Q: What does DFT (PBEsol) give for the (10-10) face of CePtIn [P-62m] (13.0 Å film)?
A: The work function is 3.07 eV.

Task: estimate the SOGGA result for a film with its surfaces parallel to the (10-10) planes of La<sub>3</sub>RuIn (about 13 Å thick (on the ordered crystal's own axes)).
Answer: density of states within about 0.2 eV of the Fermi level 0.851 states/eV per atom

Task: estimate the DFT (PBEsol) result for a neutral P-site vacancy (VP) (next to 3 Fe and 6 Mn) in hexagonal MnFeP [P-62m] (27-atom cell, from the pure elements).
Answer: formation energy 3.99 eV

Q: What does r2SCAN meta-GGA give for Pb on the Al site (PbAl) in SrScPd<sub>2</sub>Al [I-4m2] (1 in 5)?
A: The substitution energy is 0.37 eV.

Task: estimate the r2SCAN meta-GGA result for a neutral Sr-site vacancy (VSr) in Sr<sub>6</sub>Mg<sub>2</sub>N [Fm-3m] (36-atom cell, from the pure elements).
Answer: formation energy 1.12 eV

Q: What does r2SCAN meta-GGA give for WPd3Cu2 [P4/mmm]?
A: The density of states within about 0.2 eV of the Fermi level is 0.538 states/eV per atom.

Task: estimate the DFT (PBEsol) result for the (1 0 0) face of zinc monoxide [Pnma] (14.2 Å film).
Answer: surface energy 0.78 J/m²

Task: estimate the r2SCAN meta-GGA result for Cl on the N site (ClN) in rock-salt indium mononitride [Fm-3m] (1 in 16).
Answer: lattice constant a 4.754 Å, mean distance from the doped site to its 6 nearest neighbours 2.584 Å and change in volume per atom 5.997 %

Task: estimate the PET-OMat-S (machine-learned potential) result for Ti<sub>6</sub>CoCu [I4/mmm].
Answer: shear modulus (Hill average) 46.91 GPa, Young's modulus (Hill average) 124.3 GPa, elastic constant C11 168.9 GPa, elastic constant C12 88.79 GPa, elastic constant C13 102.2 GPa and elastic constant C33 144.6 GPa

Task: estimate the r²SCAN+D3(BJ) result for TaRuSi [P2<sub>1</sub>/m].
Answer: density of states within about 0.4 eV of the Fermi level 0.577 states/eV per atom

Task: estimate the DFT-LDA result for the (0 0 1) face of VCoAs [Pnma] (10.3 Å film).
Answer: computed band gap 0.00 eV

Task: estimate the r2SCAN meta-GGA result for CaMg<sub>6</sub>Gd [P-6m2].
Answer: magnetic moment 1.03 μB per atom

Q: What does r2SCAN meta-GGA give for VRuCoNi [Pmmm] (remark: doubtful)?
A: The lattice constant a is 3.569 Å, the lattice constant b is 3.618 Å and the lattice constant c is 3.695 Å.

Task: estimate the r2SCAN meta-GGA result for Pb on the Al site (PbAl) (site 4 of 4) in MnAl<sub>5</sub> [P2<sub>1</sub>/m] (1 in 30).
Answer: density of states within about 0.4 eV of the Fermi level 0.452 states/eV per atom

Task: estimate the HSE06 hybrid DFT result for Cu on the Sn site (CuSn) in Pb<sub>3</sub>SnS<sub>4</sub> [Pm] (1 in 4).
Answer: computed widest gap near the Fermi level 0.489 eV and computed gap between filled and empty levels 0.000 eV

Task: estimate the rev-vdW-DF2 result for Ca on the vanadium site (Ca<sub>V</sub>) in D022 vanadium trialuminide [I4/mmm] (1 in 9).
Answer: density of states within about 0.4 eV of the Fermi level 0.343 states/eV per atom

Q: What does r²SCAN+rVV10 give for delafossite silver aluminium oxide [R-3m]?
A: The median energy of the optical transitions is 5.335 eV.

Task: estimate the LDA+SOC result for a two-dimensional crystal of YSiTe<sub>3</sub> [P-31m] (2 layers).
Answer: electron affinity 4.95 eV

Q: What does HSE06 hybrid DFT give for InB3N4 [P3m1]?
A: The computed band gap is 1.11 eV.

Q: What does WC give for Sn on the Sb site (SnSb) in a sheet of BiSbSeTe<sub>2</sub> (1 in 7)?
A: The ionization energy is 4.79 eV.

Task: estimate the HSE06 hybrid DFT result for P substituting for S (next to 2 Cr) in LaCrS3 [Pnma] (1 in 24) (remark: doubtful: it includes the strain energy of another functional's geometry).
Answer: substitution energy 2.14 eV

Task: estimate the PBEsol+DMFT result for MoOI<sub>4</sub> [I4/m].
Answer: largest lasting moment of a d shell in the paramagnet 0.185 μB, largest instantaneous moment of a d shell 1.758 μB and mass enhancement of the quasiparticles 1.083

Task: estimate the DFT (PBEsol) result for a film with its surfaces parallel to the (100) planes of diiron trioxide (about 10 Å thick, with Co for the outermost Fe).
Answer: magnetic moment 0.53 μB per atom

Q: What does TM give for dipotassium hexabromoosmate [C2/m] (remark: doubtful: it includes the strain energy of another functional's geometry)?
A: The formation energy is -1.06 eV per atom.

Q: What does HSE06 hybrid DFT give for Rh<sub>4</sub>LiSn<sub>7</sub> [Imma] (far pair) (remark: doubtful: it includes the strain energy of another functional's geometry)?
A: The interaction energy of the pair (negative for attraction) is 0.072 eV.

Task: estimate the BEEF-vdW result for a neutral Cr-site vacancy (VCr) (14-fold site) in Nb<sub>4</sub>WCr<sub>3</sub>N<sub>4</sub> [Amm2] (24-atom cell, from the pure elements) (remark: doubtful: it includes the strain energy of another functional's geometry).
Answer: formation energy 3.05 eV

Q: What does PET-OMat-S (machine-learned potential) give for YScAg<sub>4</sub> [P-1]?
A: The volume is 20.4 Å³ per atom.

Q: What does r²SCAN+rVV10 give for As on the S site (AsS) (next to 2 Ag and 2 Pt) in Pt<sub>2</sub>AgS<sub>4</sub> [P2/m] (1 in 16)?
A: The net spin moment of the cell is 1 μB and the largest spin moment on one atom is 0.311 μB.

Task: estimate the HSE06 hybrid DFT result for the (010) surface of Zr2Ta2MoC5 [Imm2] (9.0 Å film) (remark: doubtful: it includes the strain energy of another functional's geometry).
Answer: surface energy 1.51 J/m²

Task: estimate the MACE-MPA-0 (machine-learned potential) result for Ba<sub>2</sub>Ga<sub>3</sub>Ge [P6/mmm].
Answer: formation energy -0.53 eV per atom

Q: What does PET-MAD-S 1.6 (machine-learned potential) give for Zr<sub>3</sub>Ti<sub>3</sub>Sn<sub>2</sub>Si [P-62m]?
A: The elastic constant C44 is 70.08 GPa and the Poisson's ratio (Hill average) is 0.274.

Task: estimate the r²SCAN-L result for Mo on the Bi site (MoBi) (site 2 of 3) in Sc<sub>3</sub>Bi<sub>2</sub>Se [C2/m] (1 in 12) (remark: doubtful: it includes the strain energy of another functional's geometry).
Answer: substitution energy 2.45 eV